antipolar orthorhombic (Pbca) Hf0.25Zr0.75O2 with Ti on 6.25% of the cation sites, stress-free, one quasi-random Zr23Hf7Ti2O64 cell | r²SCAN+rVV10 | average Bader charge per Ti atom 2.36 e | average Bader charge per Zr atom 2.69 e | average Bader charge per Hf atom 2.73 e | average Bader charge per O atom -1.34 e